Simulation summary

According to r²SCAN, ZrMn6GaSn5 in P-6m2, hexagonal has a bulk modulus of 76 GPa.
At the PBEsol level, CrIr2Ge in Fm-3m, cubic shows a density of states within about 0.2 eV of the Fermi level of 0.736 states/eV per atom, a mean Fermi velocity of 2.320 10⁵ m/s, a spin polarisation near the Fermi level of 75.72 % and a largest spin moment on one atom of 2.832 μB.
According to WC, PbO2 in I41/amd (+2% biaxial strain in the (100) plane) has a density of states within about 0.2 eV of the Fermi level of 0.675 states/eV per atom, an energy relative to the unstrained cell of 7.397 meV/atom and a mean in-plane stress, positive in tension of 3.128 GPa.
At the TASK level, Fe4CoPdAu2 in I4/mmm, tetragonal shows a density of states within about 0.2 eV of the Fermi level of 0.737 states/eV per atom, a spin polarisation near the Fermi level of -72.48 % and a largest spin moment on one atom of 3.182 μB.
According to HSE06, NaLi2Rh3S6 in R-3 (-0.8% uniaxial strain along [0001]) has a mean transverse strain of 0.138 %.
According to WC, CsCu2P in I41/amd (remark: doubtful) has a hole mass (harmonic mean over directions) of 0.769 m_e.
According to PBEsol, BaFeGeO6 in P312 (on the lattice of BaRuGeO6) has a density of states within about 0.2 eV of the Fermi level of 0.587 states/eV per atom, a spin polarisation near the Fermi level of 62.67 % and a largest spin moment on one atom of 1.777 μB.
At the EAM (force field) level, Ni7Pt2 in P-62m, hexagonal shows an elastic constant C44 of 20.39 GPa, a Poisson's ratio (Hill average) of 0.394, a longitudinal speed of sound in a polycrystal of 4.309 km/s, a transverse speed of sound in a polycrystal of 1.804 km/s and an elastic Debye temperature of 268.7 K.